formula & space group & system & theory & remark & result \\
\hline
V5RuSi2 & P-4m2 & - & r2SCAN & - & electronic density of states near the Fermi level (within about 0.2 eV) 0.491 states/eV per atom \\
Sr₂CoBiO₆ & I4/m & - & BLYP & - & electronic density of states near the Fermi level (within about 0.2 eV) 0.601 states/eV per atom; degree of spin polarisation around EF -69.75 %; largest on-site spin moment 1.017 μB \\
SnSb₃ & Pmm2 & - & LDA & - & electronic density of states near the Fermi level (within about 0.2 eV) 0.381 states/eV per atom \\
Pt₂Ni₃Pb₄ & P3m1 & external pressure of 9 GPa & mBEEF & - & electronic density of states near the Fermi level (within about 0.2 eV) 0.456 states/eV per atom \\
Y₂TiAg₆ & P6/mmm & - & mBEEF & - & electronic density of states near the Fermi level (within about 0.2 eV) 0.838 states/eV per atom \\
ZrZn₂Ga & P6₃/mmc & - & r2SCAN-L & - & electronic density of states near the Fermi level (within about 0.2 eV) 0.657 states/eV per atom \\
GeC & Imm2 & at the lattice parameters of SiC & rev-vdW-DF2 & - & electronic density of states near the Fermi level (within about 0.2 eV) 0.167 states/eV per atom \\
Sc2Fe3Ir & R-3m & spins parallel & v2-sregTM & - & electronic density of states near the Fermi level (within about 0.2 eV) 0.764 states/eV per atom; degree of spin polarisation around EF 10.10 %; largest on-site spin moment 2.051 μB \\
NiCu3Al3 & R3m & - & LDA & - & electronic density of states near the Fermi level (within about 0.2 eV) 0.400 states/eV per atom \\
Co2ZrSi2 & I4/mmm & +1.5% biaxial strain in the (100) plane & PBEsol & - & electronic density of states near the Fermi level (within about 0.2 eV) 0.515 states/eV per atom; E_strained − E_unstrained 6.298 meV per atom; average in-plane stress (tensile positive) 5.134 GPa \\
Pt₃TeS₃Se₂ & P3m1 & - & OFR2 & - & electronic density of states near the Fermi level (within about 0.2 eV) 0.172 states/eV per atom \\
RhPt5Cu4 & P4/mmm & - & r2SCAN & - & electronic density of states near the Fermi level (within about 0.2 eV) 1.063 states/eV per atom; Voigt–Reuss–Hill shear modulus 71.38 GPa; aggregate Young's modulus Y (VRH) 193.7 GPa; single-crystal elastic constant C11 350.3 GPa; single-crystal elastic constant C12 158.8 GPa; single-crystal elastic constant C13 192.3 GPa \\
MgZn₄Se₂Te₃ & C2/m & external pressure of 1.5 GPa & PBEsol & - & electronic density of states near the Fermi level (within about 0.2 eV) 0.299 states/eV per atom \\
CrB-type ScSi & Cmcm & - & MS1 & - & electronic density of states near the Fermi level (within about 0.2 eV) 0.487 states/eV per atom; average electron speed at the Fermi level 4.619 10⁵ m/s \\
YPd4Cu2Si & R-3m & +0.75% biaxial strain in the (0001) plane & v2-sregTM & - & electronic density of states near the Fermi level (within about 0.2 eV) 0.475 states/eV per atom \\
ScTi₂NiO₆ & R3 & - & WC & - & electronic density of states near the Fermi level (within about 0.2 eV) 0.505 states/eV per atom; degree of spin polarisation around EF -93.45 %; largest on-site spin moment 1.274 μB \\
Sb₂Al₃PAs₄ & Imm2 & - & WC & - & electronic density of states near the Fermi level (within about 0.2 eV) 0.348 states/eV per atom \\
CoCuAl3 & I4mm & - & WC & - & electronic density of states near the Fermi level (within about 0.2 eV) 0.523 states/eV per atom \\
RuO₂ & C2/m & (001) biaxial strain, ε = +1% & TASK & - & electronic density of states near the Fermi level (within about 0.2 eV) 0.491 states/eV per atom \\
HgCoS2 & P63/mmc & - & r2SCAN & - & electronic density of states near the Fermi level (within about 0.2 eV) 0.555 states/eV per atom \\
Sc6RuTe2 & P-62m & - & PBEsol & - & electronic density of states near the Fermi level (within about 0.2 eV) 1.010 states/eV per atom \\
Ru₂PtNiAl₄ & P4mm & - & PBEsol & - & electronic density of states near the Fermi level (within about 0.2 eV) 0.411 states/eV per atom; Voigt–Reuss–Hill shear modulus 97.97 GPa; aggregate Young's modulus Y (VRH) 252.8 GPa; single-crystal elastic constant C11 291.5 GPa; single-crystal elastic constant C12 163.9 GPa; single-crystal elastic constant C13 137.6 GPa \\
MnCo₂Al & Fm3̄m & (001) biaxial strain, ε = -0.75% & r2SCAN & - & electronic density of states near the Fermi level (within about 0.2 eV) 0.660 states/eV per atom; average electron speed at the Fermi level 2.238 10⁵ m/s; degree of spin polarisation around EF -7.09 %; largest on-site spin moment 3.094 μB \\
W₃Au & Pm3̄n & - & r2SCAN & doubtful & electronic density of states near the Fermi level (within about 0.2 eV) 0.599 states/eV per atom \\